Calculated properties

Q: What does PBEsol on r²SCAN+rVV10 geometries give for perovskite BaZrO3 ((001) film at -2% biaxial strain, space group I4/mcm, pseudocubic axes a ≤ b) (remark: this method missed its lab check)?
A: The optical permittivity along a is 4.94, the optical permittivity along b is 4.94 and the optical permittivity along c is 4.97.

Task: estimate the LDA result for the perovskite compound SrGeO<sub>3</sub> (I4/mcm, cell relaxed at zero pressure, pseudocubic frame with a ≤ b ≤ c) (remark: the same calculation in PBEsol on the r2SCAN+rVV10 structure missed its lab check; its symmetry isn't settled; the gap is narrow, which makes responses unsure).
Answer: optical permittivity along a 4.72, optical permittivity along b 4.72 and optical permittivity along c 4.69